Calculations on RbLuMgS3 (space group Cmcm) with HSE yield a theoretical band gap of 4.00 eV. Calculations on Sc2Zn (space group Pnma) with r²SCAN yield a density of 4.21 g/cm³, an energy above competing phases of -24 meV/atom, a cohesive energy of 3.47 eV/atom and a states at Fermi level of 0.37 per eV per atom. Calculations on potassium tetrafluoropalladate(II) (space group C2/m) with the Bethe-Salpeter equation for an X-ray absorption spectrum (on r2SCAN's bands) yield a cross-section at the first peak of the F K edge by the Bethe-Salpeter equation of 1.30 Mb. With r2SCAN+rVV10, we obtain for SrZr(BO3)2 (space group R-3) an energy of formation of -3.21 eV/atom. Calculations on TiWCu (space group P4/nmm) with revTPSS yield a net moment of 0.00 μB/atom. Calculations on Ag2MgSnS4 (space group P-42m) with Boltzmann equation in r2SCAN yield a share of the lattice thermal conductivity that is tunnelling between modes at 300 K by the Boltzmann equation in r2SCAN of 12.54 %, a ratio of the best direction's lattice thermal conductivity to the worst's at 300 K by the Boltzmann equation in r2SCAN of 1.58, a lattice thermal conductivity in its worst direction at 300 K by the Boltzmann equation in r2SCAN of 0.80 W/(m K), a mean width of the phonons, as a share of their frequency, at 300 K by the Boltzmann equation in r2SCAN of 5.67 % and a mean lattice thermal conductivity at 300 K by the Boltzmann equation in r2SCAN of 1.11 W/(m K). With r2SCAN+rVV10, we obtain for CaCu2O4 (space group I4_1/a) a shear modulus of 61 GPa and a Young's modulus of 159 GPa. Calculations on CuScSnS3 (space group Cmc2_1) with HSE yield a theoretical band gap of 2.01 eV. Calculations on KYSiS4 (space group P2_1) with r²SCAN yield a density of 2.72 g/cm³, an energy above competing phases of -37 meV/atom and a cohesive energy of 4.70 eV/atom. Calculations on CaRh2O4 (space group Pnma) with r2SCAN0 (remark: without LO-TO splitting) yield a top optical phonon of 734 cm-1. With r²SCAN, we obtain for the (1 3 0) surface plane of Rb2PdP2 (space group Cmcm) (remark: may be polar) a surface energy of 0.42 J/m2. With r²SCAN, we obtain for SnIrO4 (space group Cmmm) a density of 9.04 g/cm³, an energy above competing phases of 94 meV/atom, a cohesive energy of 4.94 eV/atom and a states at Fermi level of 0.14 per eV per atom.